First-principles data

Ca$_2$Li$_4$Si$_2$S$_3$ (#166) | HSE06 | theoretical band gap 1.45 eV
B23C18N23 (Cm) | r2SCAN | formation energy -0.95 eV per atom
magnesium gallate (MgGa$_2$O$_4$) (#74), H interstitial | r2SCAN, against HSE06's band edges | defect's donor level, below the conduction-band bottom 0.33 eV | defect's deepest level, from the nearer band edge 0.33 eV | defect's acceptor level, above the valence-band top 4.27 eV | formation energy of interstitial H⁺ at the valence-band top, from H2 gas -2.16 eV
NbCo4P2 (P42/mnm) | a learned potential, on slabs that it relaxed and DFT didn't | mean surface energy of the equilibrium shape, from slabs that a learned potential relaxed and DFT didn't 2.43 J/m² | share of the equilibrium shape on its main form of face, from slabs that a learned potential relaxed and DFT didn't 51 % | flatness of the equilibrium shape, from slabs that a learned potential relaxed and DFT didn't 1.01 | elongation of the equilibrium shape, from slabs that a learned potential relaxed and DFT didn't 1 | sphericity of the equilibrium shape, from slabs that a learned potential relaxed and DFT didn't 0.96
W$_2$Mg$_3$O$_{10}$ (#60) | r2SCAN+U | bulk modulus 132 GPa
AlInN$_2$ (#33), N vacancy | the study of a defect in DD-RSH-CAM (with r2SCAN+rVV10's lattice and size correction) | distance of the anion vacancy's deepest level from a band edge, by DD-RSH-CAM 0.92 eV
Mg9Zn2O10(OH)F (R-3m) | r2SCAN+rVV10 | density 4.09 g/cm³ | energy above competing phases 28 meV/atom | cohesive energy 4.97 eV/atom
AgBeGaTe3 (Cm) | r2SCAN+rVV10 | formation energy -0.31 eV per atom
TiScO$_3$ (#148) | r2SCAN+U | magnetic moment 0.00 μB per atom
Ca$_2$Li$_{10}$Te$_3$Se$_4$ (#164) | r2SCAN+rVV10 | volume 21.5 Å³ per atom
Al$_2$Ni$_9$O$_{12}$ (#12) | r2SCAN+U | volume 9.2 Å³ per atom
Ir$_4$B$_5$ (#194) | r2SCAN | density 14.63 g/cm³ | energy above competing phases 70 meV/atom | cohesive energy 6.77 eV/atom | states at Fermi level 0.38 per eV per atom